Calculated properties

With r²SCAN, we obtain for AgAlO2 [P6_3/mmc] (under +2.25% shear between [0001] and [11-20]) a strain energy of 0.339 meV per atom and a shear stress σs of 0.411 GPa. With EAM (force field), we obtain for CoFe [Cmme] (under +3.38% shear between [010] and [100]) a strain energy of 5.224 meV per atom and a shear stress σs of 4.358 GPa. Calculations on alpha-W (-1% uniaxial strain parallel to [110]) with MACE-MPA-0 (machine-learned potential) yield a strain energy of 1.988 meV per atom and a uniaxial stress (tension positive) of -3.991 GPa. Calculations on Ni7AlGe2 [I4/mmm] (+1.5% (001) biaxial strain, out-of-plane dimension fixed) with MACE-MPA-0 (machine-learned potential) yield a strain energy of 5.417 meV per atom and a ⟨σ∥⟩ (tension positive) of 4.429 GPa. With r²SCAN, we obtain for Pb3SSe2 [P-3m1] (+1.5% biaxial strain in the (0001) plane, other dimensions held) a strain energy of 4.500 meV per atom and a ⟨σ∥⟩ (tension positive) of 1.688 GPa. Calculations on Sr2PbB3P3O15 [C2] (+2% uniaxial strain parallel to [100]) with GGA-PBEsol yield a strain energy of 1.706 meV per atom and a uniaxial stress (tension positive) of 2.553 GPa. With r²SCAN, we obtain for IrBiS [P213] (-1.2% uniaxial strain along [001]) a strain energy of 2.193 meV per atom and a uniaxial stress (tension positive) of -3.005 GPa. With MACE-MPA-0 (machine-learned potential), we obtain for Ag3Au3In2 [C2] (under biaxial strain of +2% in the (001) plane) a strain energy of 4.230 meV per atom and a ⟨σ∥⟩ (tension positive) of 1.794 GPa. Calculations on wurtzite-stannite Cu2HgGeS4 [Pmn2_1] (+2.25% (010) biaxial strain, out-of-plane dimension fixed) with r²SCAN (remark: doubtful: two programs disagree under PBEsol) yield a strain energy of 9.943 meV per atom. Calculations on Ce2O2Cl5 [Cmmm] (-2.25% (010) biaxial strain, out-of-plane dimension fixed) with SevenNet-l3i5 (machine-learned potential) yield a strain energy of 10.66 meV per atom and a ⟨σ∥⟩ (tension positive) of -2.634 GPa. With PET-MAD-S 1.6 (machine-learned potential), we obtain for a 2D form of MgCl2 (biaxial strain ε∥ = +0.5%) a strain energy of 0.309 meV per atom and an average in-plane stress σ2D (+ tensile, − compressive) of 0.255 N/m. Calculations on TlGaSSe [P63mc] (+2.4% uniaxial strain along [11-20]) with PET-OMat-S+D3(BJ) (machine-learned potential) yield a strain energy of 2.423 meV per atom and a uniaxial stress (tension positive) of 1.242 GPa. Calculations on In6GaAs6Sb [R3m] (+2.4% biaxial strain in the (0001) plane) with r²SCAN yield a strain energy of 11.38 meV per atom and a ⟨σ∥⟩ (tension positive) of 2.585 GPa. Calculations on C6Al2Cl10N2S4 [P-1] (+2% [001] uniaxial strain, lateral dimensions fixed) with r²SCAN+D3(BJ) yield a strain energy of 0.592 meV per atom and a uniaxial stress (tension positive) of 0.418 GPa. With PET-MAD-S 1.6 (machine-learned potential), we obtain for SbGa3Se4Te2 [Cm] (+1.6% uniaxial strain parallel to [100]) a strain energy of 1.008 meV per atom and a uniaxial stress (tension positive) of 0.650 GPa. Calculations on Sr3Al2O6 [I4/mmm] (-1.2% biaxial strain in the (100) plane) with SevenNet-0 (machine-learned potential) yield a strain energy of 2.067 meV per atom and a ⟨σ∥⟩ (tension positive) of -2.120 GPa. Calculations on Sn2PtS3Se3 [P3m1] (+0.5% uniaxial strain along [1-100]) with r²SCAN+D3(BJ) yield a strain energy of 0.225 meV per atom and a uniaxial stress (tension positive) of 0.629 GPa. With GGA-PBEsol, we obtain for antifluorite Mg2C (+2% [111] uniaxial strain, lateral dimensions fixed) a strain energy of 2.643 meV per atom and a uniaxial stress (tension positive) of 3.117 GPa. With PET-OMat-S (machine-learned potential), we obtain for Y4SeO2 [R-3m] (+1% (11-20) biaxial strain, out-of-plane dimension fixed) a strain energy of 2.379 meV per atom and a ⟨σ∥⟩ (tension positive) of 1.837 GPa. Calculations on InGa3Al4N2P6 [Cm] (under +2.4% shear between [100] and [010]) with r²SCAN yield a strain energy of 1.344 meV per atom and a shear stress σs of 0.952 GPa. Calculations on Mg3P2 [C2/m] (-0.8% biaxial strain in the (001) plane) with r²SCAN yield a strain energy of 1.109 meV per atom and a ⟨σ∥⟩ (tension positive) of -1.119 GPa. With PET-OMat-S (machine-learned potential), we obtain for BeHg4Se5 [I-4] (under biaxial strain of -1.6% in the (100) plane) a strain energy of 2.528 meV per atom and a ⟨σ∥⟩ (tension positive) of -0.938 GPa. With PET-OMAD-S+D3(BJ) (machine-learned potential), we obtain for ordered Ga0.8Al0.2P [R3m] (under biaxial strain of +2.4% in the (0001) plane) a strain energy of 12.60 meV per atom and a ⟨σ∥⟩ (tension positive) of 4.133 GPa. With GGA-PBEsol, we obtain for chalcopyrite CuGaSe2 (under biaxial strain of +1.6% in the (110) plane) a strain energy of 4.301 meV per atom, a ⟨σ∥⟩ (tension positive) of 2.006 GPa and a median of the energy distribution of optical transitions of 2.775 eV. With EAM (force field), we obtain for Pt2AuCu2Pd3 [C2/m] (+3.6% [010] uniaxial strain, lateral dimensions fixed) a strain energy of 13.16 meV per atom and a uniaxial stress (tension positive) of 7.776 GPa. Calculations on Cu7Sn3 [C2/m] (+3% [001] uniaxial strain, lateral dimensions fixed) with GGA-PBEsol (remark: doubtful: the k-mesh, or the interpolation on it, may be too coarse) yield a strain energy of 5.337 meV per atom and a uniaxial stress (tension positive) of 3.509 GPa. With HSE, we obtain for AuIn [Pnma] (+3.6% uniaxial strain parallel to [100]) (remark: doubtful) a strain energy of 2.845 meV per atom. With PET-OMat-S (machine-learned potential), we obtain for CaFeOTe [P21/m] (+2% biaxial strain in the (001) plane) a strain energy of 7.426 meV per atom and a ⟨σ∥⟩ (tension positive) of 2.518 GPa. With r²SCAN, we obtain for BaSr3Zr4O12 [P-42m] (under biaxial strain of +0.5% in the (001) plane) a strain energy of 0.702 meV per atom and a ⟨σ∥⟩ (tension positive) of 1.492 GPa. Calculations on Cs4Au2AsP [Amm2] (-2.4% [100] uniaxial strain, lateral dimensions fixed) with PET-OMAD-S (machine-learned potential) yield a strain energy of 1.578 meV per atom and a uniaxial stress (tension positive) of -0.612 GPa. Calculations on FeMn3Ni3 [R3m] (+1.6% uniaxial strain along [0001], other dimensions held) with PET-MAD-S 1.6 (machine-learned potential) yield a strain energy of 3.936 meV per atom and a uniaxial stress (tension positive) of 7.417 GPa. With MACE-MPA-0 (machine-learned potential), we obtain for γ-TiAl (+1% [001] uniaxial strain, lateral dimensions fixed) a strain energy of 0.850 meV per atom and a uniaxial stress (tension positive) of 1.673 GPa.